When Ga₂Co₃Y [P6/mmm, no. 191] is calculated with r2SCAN, the Y 4d partial density of states at the Fermi level per eV per Y atom is 0.37, the Co 3d partial density of states at the Fermi level per eV per Co atom is 0.70, the Ga 4s partial density of states at the Fermi level per eV per Ga atom is 0.020 and the Ga 4p partial density of states at the Fermi level per eV per Ga atom is 0.24.
We ran r²SCAN+SOC on Ta₂SrTl₂O₇ [I4/mmm, no. 139] and found that its valence-band spin splitting is 0.00 meV, its k-linear spin-splitting coefficient of the valence band is 0.00 eV Å, its CB spin splitting is 0.00 meV and its conduction band spin splitting parameter α_c is 0.00 eV Å.
We ran r2SCAN on Ga₂Zn₂ScLa [P-3m1, no. 164] and found that its La 5d orbital occupancy per atom is 2.3, its centre of gravity of the occupied La 5d states with respect to the Fermi energy is -1.74 eV, its La 4f orbital occupancy per atom is 0.1, its centre of gravity of the occupied La 4f states with respect to the Fermi energy is -1.47 eV, its Sc 3d orbital occupancy per atom is 2.0 and its centre of gravity of the occupied Sc 3d states with respect to the Fermi energy is -1.95 eV.
We ran r2SCAN on AgLiRb₂F₆ [Fm-3m, no. 225] and found that its Ag-site field-gradient asymmetry parameter is 0.00, its electric field gradient (EFG) V_zz at fluorine nuclei is 14.6 ×10²¹ V/m² and its F-site field-gradient asymmetry parameter is 0.00.
When LaAl(PO4)2 [P-3] is calculated with r²SCAN shifted to the HSE06 gap, the refractive index n (λ → ∞) is 1.68, the electronic contribution to the dielectric constant is 2.81, the RI at 589 nm is 1.69, the double refraction at long wavelengths is 0.004, the 589 nm birefringence is 0.003 and the V_d is 83.
When ternary skutterudite Rh2Ge3S3 [R-3] is calculated with r2SCAN, the VBM-referenced center of mass of the occupied S 3p partial DOS is -4.46 eV.
When MnPt5Sn [P4/mmm] is calculated with r2SCAN, the theoretical band gap in the presence of spin-orbit coupling is 0.00 eV.
We ran r2SCAN on Zn₄CuPt₂Ba [R-3m, no. 166] and found that its bandwidth of hyperbolic dispersion is 0.00 eV and its average imaginary part of the interband relative permittivity (800–2500 nm) is 49.
When MoSeCl₃ [C2/c, no. 15] is calculated with HSE06, the maximum absolute local magnetic moment on Mo (atomic-sphere integration) is 1.24 μB.
We ran r²SCAN+rVV10 on MoInS₂ [P6₃/mmc, no. 194] and found that its imaginary part of the interband dielectric function at 3 eV is 13 and its imaginary part of the interband dielectric function at 5 eV is 10.
When SnCu₅P [P4/mmm, no. 123] is calculated with r2SCAN, the average imaginary part of the interband relative permittivity (800–2500 nm) is 26.
When Ti₂MgO₅ [Cmcm, no. 63] is calculated with r2SCAN, the mean Bader charge on magnesium atoms is 1.77 e, the mean Bader charge on titanium atoms is 2.26 e and the mean Bader charge on oxygen atoms is -1.26 e.